| Compound | System | Theory | Remark | E_ads − E_ads(clean surface), positive if weaker [eV] |
|---|---|---|---|---|
| Mo((CH3)3CN)2Cl2 adsorbed on Mo(110) precovered with 3.4 C2H5 per nm² | surface cell area 1.75 nm² | optB88-vdW//rev-vdW-DF2 | the same calculation in rev-vdW-DF2 missed its lab check on clean surfaces; it may split as it lands; an adsorbed state may be short-lived | 1.28 |
| HI on Ru(0001) with 6.9 preadsorbed CH3 per nm² | surface cell area 1.02 nm² | rev-vdW-DF2 | this method missed its lab check on clean surfaces; an adsorbed state may be short-lived; it binds differently on the clean surface | 0.55 |
| Rh(C2H4)2(acac) adsorbed on Rh(211) precovered with 1.7 acac per nm² | 1.78 nm² cell, acac: acetylacetonate | RPBE//rev-vdW-DF2 | the same calculation in rev-vdW-DF2 missed its lab check on clean surfaces; it binds differently on the clean surface | 1.87 |
| Ir(EtCp)(cod) adsorbed on Ir(211) precovered with 7.7 CO per nm² | 1.82 nm² cell, cod: 1,5-cyclooctadiene | optB88-vdW//rev-vdW-DF2 | the same calculation in rev-vdW-DF2 missed its lab check on clean surfaces; an adsorbate's ring lies on the surface, and has nearly left its metal; it binds differently on the clean surface | 2.08 |
| Ni(CH2CHCH2)2 adsorbate on the NiSi(111) slab with mixed Ni–Si termination and a pre-existing adlayer of 1.7 CH2CHCH2 units per nm² | surface cell area 1.16 nm² | r2SCAN+rVV10//rev-vdW-DF2 | the same calculation in rev-vdW-DF2 missed its lab check on clean surfaces; the layer rearranges into a higher form than its reference, and a lower one may exist; it binds differently on the clean surface | 1.19 |
| SiH3CH3 adsorbed on Si-terminated CoSi2(111) precovered with 0.7 iPr-dad per nm² | 1.49 nm² cell, iPr-dad: 1,4-diisopropyl-1,4-diazabutadiene | RPBE//rev-vdW-DF2 | the same calculation in rev-vdW-DF2 missed its lab check on clean surfaces; the clean surface's cell may differ in width | 0.02 |
| NbCl5 adsorbed on Si-terminated NbSi2(10-12) precovered with 6.5 CH3 per nm² | 1.53 nm² cell | optB88-vdW//rev-vdW-DF2 | the same calculation in rev-vdW-DF2 missed its lab check on clean surfaces; the surface itself rearranges; includes a transfer of charge that depends on the cell, and is probably overstated; it may split as it lands; may include a further rebuilding of the surface; the clean surface was searched harder than the layer; it binds differently on the clean surface | 1.28 |
| WO2 adsorbate on a tetragonal WSi2(112) slab with Si termination and a pre-existing O adlayer of 12.9 atoms nm⁻² | surface cell area 1.24 nm² | optB88-vdW//rev-vdW-DF2 | the same calculation in rev-vdW-DF2 missed its lab check on clean surfaces; the surface itself rearranges; the layer rearranges into a higher form than its reference, and a lower one may exist; may include a further rebuilding of the surface; the clean surface was searched harder than the layer | 1.81 |
| Ti(CH3)Cl3 adsorbed on Al-terminated Al3Ti(110) precovered with 17.1 H per nm² | 1.4 nm² cell | RPBE//rev-vdW-DF2 | the same calculation in rev-vdW-DF2 missed its lab check on clean surfaces; the search may have missed a lower arrangement of the layer; it binds differently on the clean surface | 0.82 |
| Al(CH3)3 adsorbed on Al-terminated RuAl(100) precovered with 1.9 chd per nm² | 1.61 nm² cell, chd: 1,3-cyclohexadiene | rev-vdW-DF2 | this method missed its lab check on clean surfaces; the clean surface's cell may differ in width | -0.05 |
| Ti(N(CH3)2)3Cp adsorbed on Si-terminated C54-TiSi2(111) precovered with 3.3 N(CH3)2 per nm² | 1.82 nm² cell | r2SCAN+rVV10//rev-vdW-DF2 | the same calculation in rev-vdW-DF2 missed its lab check on clean surfaces; it binds differently on the clean surface | 0.60 |
| SiH3CH3 coadsorbed with a pre-existing acetylacetonate adlayer (2.6 acac per nm²) on a Co/Si-terminated CoSi(100) slab | 1.56 nm² cell, acac: acetylacetonate | optB88-vdW//rev-vdW-DF2 | the same calculation in rev-vdW-DF2 missed its lab check on clean surfaces; it may split as it lands; the clean surface's cell may differ in width; it binds differently on the clean surface | 0.64 |
| CH3 coadsorbed with a pre-existing acetylacetonate adlayer (2.5 acac per nm²) on an Al/Sc-terminated Al3Sc(111) slab | 2.03 nm² cell, acac: acetylacetonate | optB88-vdW//rev-vdW-DF2 | the same calculation in rev-vdW-DF2 missed its lab check on clean surfaces; the clean surface's cell may differ in width | 0.16 |